Q: What does r2SCAN on r2SCAN+rVV10 geometries give for the reaction Si-OH + H2S → Si-SH + H2O of one molecule with one Si-OH bond in amorphous SiO2 with one OH group to six Si (modelled as Si36O75H6) (lowest found in a search over such bonds) (remark: barely checked against measurements; the glass is a bond-switching model; probably about 0.2 eV too low, to judge by coupled cluster on molecules)?
A: The transition-state energy relative to the gas-phase molecule and pristine glass is 1.57 eV.